Simulation summary

C18H16Cl2N4Pd (P-1) (at 1.5 GPa) was studied in r²SCAN (remark: doubtful), where its electron effective mass m* equals 8.79 m₀. Within LDA, tetragonal BiOBr (P4/nmm) is found to have an electron effective mass m* of 0.35 m₀.